compound & space group & case & method & remark & result & measured \\
\hline
NaCNS (110) & Pnma & 9.6 Å thick film & LDA & - & CBM depth below vacuum 2.1 eV & - \\
MgHf4N5 & - & (001) film, about 9 Å thick ({100} on the underlying cubic axes) & HSE06 & doubtful: this k-mesh is coarse for a metal & E_vac − EF 1.5 eV & - \\
RuSn2 & I4/mcm & W substituting for Sn, 6.25% W & r2SCAN & - & lattice parameter a 6.343 angstrom; c-axis lattice parameter 5.776 angstrom; average of the 15 shortest interatomic distances from the doping site 3.190 angstrom; change in cell volume per atom -1.069 % & - \\
CoNi2 (001) & Immm & 7.3 Å thick film & HSE06 & doubtful: the cells may be in different spin or electronic states, so their differences needn't come from the stated change & magnetic moment per atom 1.2 μB/atom & - \\
MgZrZn2 & Fm-3m & - & r2SCAN+D3(BJ) & - & density of states within about 0.2 eV of the Fermi energy 0.292 states/eV per atom; Fermi-surface average of vF 5.973 10⁵ m/s & - \\
Ge4SSe3 & Pm & - & LDA & doubtful: it includes the strain energy of another functional's geometry & ΔEf -0.2 eV atom⁻¹ & - \\
Cd4HgSTe4 (11-20) & R3m & 9.0 Å thick film & HSE06 & - & calculated min. direct gap 1.929 eV & - \\
NiBi & Cmcm & (100) surface, 7.4 Å film & HSE03+SOC & - & calculated band gap 0.0 eV & bulk NiBi (B8_1, P63/mmc): band gap 0 eV (a metal, no gap) \\
BaRuP (100) & P4/nmm & 8.1 Å thick film & HSE06 & doubtful: it includes the strain energy of another functional's geometry & surface energy γ 1.0 J/m2 & - \\
AuCuIn (100) & I4mm & 8.5 Å thick film & r2SCAN & - & E_vac − EF 4.3 eV & - \\
CeNiAs & P-6m2 & - & PBEsol+SOC & - & highest spin moment of any atom 0.439 μ_B; maximum on-site orbital magnetic moment (absolute value) 0.248 μ_B & - \\
Sn2Ge2SSe7 & P3m1 & neutral Ge-on-Se antisite (site 1 of 7), 36-atom cell, from the pure elements & MACE-MPA-0+D3(BJ) (machine-learned potential) & doubtful: a label or description may not fit the structure that was computed & formation enthalpy 0.3 eV & - \\
Mn2Fe3Co2 & - & (110)-oriented film, ca. 11 Å thick, in the ordered crystal's own setting & HSE06 & - & density of states within about 0.2 eV of the Fermi energy 0.296 states/eV per atom; near-EF spin polarization -13.69 %; highest spin moment of any atom 3.648 μ_B & - \\
La5Ga4Al (101) & P4/mmm & 14.6 Å thick film & r2SCAN & - & E_vac − EF 3.2 eV & - \\
Mg4PdAl (100) & I422 & 6.7 Å thick film & HSE06 & doubtful & density of states within about 0.2 eV of the Fermi energy 0.328 states/eV per atom & - \\
Mo2GaC MAX phase & P63/mmc & - & rev-vdW-DF2 & - & density of states within about 0.4 eV of the Fermi energy 0.598 states/eV per atom & - \\
MoPt3Cu2 & P4/mmm & - & PBEsol & - & ΔEf -0.2 eV atom⁻¹ & - \\
MoMnFeAl & P4mm & vanadium replacing Mn, on 1 of 8 sublattice sites & LDA & - & density of states within about 0.4 eV of the Fermi energy 0.755 states/eV per atom & - \\
Sc4TiO4Se4 & C2/m & - & AM05 & doubtful: the gap is so narrow that the bands may be crossed or inverted & calculated band gap 0.0 eV & - \\
Sc6Sn2O (111) & Fm-3m & 20.5 Å thick film & MS-PBEl & doubtful: it includes the strain energy of another functional's geometry & surface energy γ 1.1 J/m2 & - \\
V2CoNiSi2 & P-4m2 & neutral Co vacancy, 24-atom cell & optPBE-vdW & doubtful & total spin magnetic moment of the cell 0.002 μ_B & - \\
TaNbCSe2 & Cm & - & rVV10 & - & ΔEf -0.8 eV atom⁻¹ & - \\
MgPb2SnSe4 (010) & C2/m & 10.4 Å thick film & WC & - & VBM depth below vacuum 4.4 eV & - \\
K6AsBi & P-6m2 & - & r2SCAN & - & conduction-band effective mass 0.12 m₀ & - \\